First-principles data

low-density non-crystalline InGaZnO4 (mass density 4.75 g/cm³), O atom (bonded to 1 In and 2 Ga; 3.90 Å from the defect) at an O vacancy (charge +2; the missing O was bonded to 1 In and 1 Ga; nearest metals In at 2.4 Å, Ga at 2.5 Å, In at 3.0 Å, Ga at 3.3 Å and Zn at 3.3 Å) by LAK on r2SCAN geometries (remark: such values missed their lab check; a learned potential made the glass; includes a lasting rearrangement of the glass) → ¹⁷O quadrupole coupling constant (C_Q) 5.03 MHz
NiAl (Pm-3m), slip by 1/2[11-1] on (112) by RPBE on r2SCAN geometries (remark: not checked against measurements) → unstable stacking fault energy γ_usf with relaxation only normal to the slip plane 807 mJ/m², generalized stacking fault energy (GSFE) at the end of the slip path, relaxed only normal to the fault plane 850 mJ/m²
BHF2 on W(110) by rev-vdW-DF2 → ZPE change on adsorption -0.01 eV, adsorbate net charge from Bader charge analysis -0.75 e, work function shift on adsorption at 1 adsorbate per 1.14 nm² 0.02 eV, wavenumber of the stiffest harmonic adsorbate mode 1646 cm-1
Hf(OMe)4 adsorbed on bare monoclinic WO3(001), coverage 0.92 per nm², intact by RPBE-D3//r2SCAN+rVV10 (remark: not checked against measurements; partly dissociated, with a bond stretched by over 18%; counts from the monomer, though the vapour can be largely dimers) → adsorption energy, defined as E(adsorbate/surface) − E(surface) − E(free adsorbate) -0.89 eV
β-Si3N4 (P63/m), O on N's site next to P on Si's site, charge 0, Cs symmetry, atom: the defect's O, with 2 Si as neighbours by PBEsol at r2SCAN's lattice → Einstein wavenumber ν̃_E in the stiffest direction with the remaining atoms held fixed 867 cm-1
AlH2(iPr-amd) adsorbed on Co(0001), iPr-amd: N,N'-diisopropylacetamidinate by detailed balance with unit sticking on r2SCAN+rVV10//rev-vdW-DF2 (remark: the same calculation in rev-vdW-DF2 missed its lab check on binding energies) → log10 of the rate constant for desorption in s⁻¹ at 200 °C -5.1, log10 of the rate constant for desorption in s⁻¹ at 300 °C -0.7, log10 of the rate constant for desorption in s⁻¹ at 400 °C 2.3
one H substituting for O in amorphous In-Ga-Zn oxide (In:Ga:Zn = 10:1:1), charge -1, with H bonded to In at 1.78 Å, and 2.63 Å from the nearest O by DFT-r2SCAN (remark: a learned potential made the glass; this method's wavenumbers just missed their lab check) → highest harmonic vibrational frequency of H 1570 cm-1, q_Bader(H) -0.43 e
hcp zinc (P6_3/mmc, #194) by r2SCAN + SOC (remark: not checked against measurements) → S_F, summed over both spins 32.4 Å⁻², average carrier speed at the Fermi level 16.4 ×10⁵ m/s, DOS at E_F 0.188 states/(eV atom)
the reaction NbH3Cp2* → NbH2Cp2* + H* on Si-terminated NbSi2(10-12) by optB88-vdW//rev-vdW-DF2 (remark: the same calculation in rev-vdW-DF2 missed its lab check; the surface itself rearranges) → activation energy (E_a) relative to the adsorbed reactant state 0.42 eV, transition-state level on the energy profile, with the gas-phase reactant as zero -1.13 eV
W at the Σ5 (310)[001] symmetric tilt grain boundary in fcc Rh, substituting on the most compressed Rh site, one solute atom per 0.91 nm² by DFT-r2SCAN (remark: this method missed its lab check) → segregation energy from substitutional solution in bulk rhodium (negative when the solute is bound) -0.23 eV
gaseous MgBr, name: magnesium monobromide by B2GP-PLYP-D3(BJ)//ωB97X-D3(BJ) (remark: not checked against measurements) → vertical ionization energy 7.70 eV, adiabatic ionisation energy 7.64 eV, vertical first electron affinity 1.41 eV, electron affinity (adiabatic) 1.55 eV, vertical photodetachment energy of the anion 1.67 eV
vacancy-compensated Lu-doped ZrO2 (monoclinic, P21/c) with 18.8% Lu on cation sites and 4.69% vacancies on O sites, stress-free, one quasi-random Zr26Lu6O61 cell by DFT-HSE06 (remark: not checked against measurements; the monoclinic phase is strongly distorted) → calculated band-gap energy (counting any defect levels) 5.30 eV